DFT results

Crystal; Symmetry; Theory; Compression modulus [GPa]
orthorhombic SnTi3; -; r2SCAN meta-GGA; 117
Mg3Cs4Cl2F8; Cmce; r2SCAN meta-GGA; 24
SnNaKSi3As6; P-1; r2SCAN meta-GGA; 33
ThMn3NiP12; R-3; r2SCAN meta-GGA; 154